{"compound": "NbZr2Se3Te2S", "space_group": "Cm", "method": "HSE06+D3(BJ)", "remark": "doubtful: it includes the strain energy of another functional's geometry", "E_form [eV/atom]": -1.2}
{"compound": "Y2ScCu9", "space_group": "R-3m", "method": "DFT (r2SCAN)", "E_form [eV/atom]": -0.2}
{"compound": "Pt3Fe4", "space_group": "I4/mmm", "method": "MACE-MPA-0 (machine-learned potential)", "E_form [eV/atom]": -0.1}
{"compound": "MnCu14Sn", "space_group": "P4/mmm", "method": "DFT (PBEsol)", "E_form [eV/atom]": 0.0}
{"compound": "Sc2NbB6", "space_group": "P6/mmm", "method": "WC", "remark": "doubtful: it includes the strain energy of another functional's geometry", "E_form [eV/atom]": -1.0}
{"compound": "PdSn3Bi3", "space_group": "I4mm", "method": "OFR2", "remark": "doubtful: it includes the strain energy of another functional's geometry", "E_form [eV/atom]": 0.0}
{"compound": "LaIr2Zn2", "space_group": "I4/mmm", "method": "hybrid DFT (HSE06)", "E_form [eV/atom]": -0.5}
{"compound": "Nb4Ru5Cu", "space_group": "C2/m", "method": "r2SCAN+rVV10", "E_form [eV/atom]": -0.2}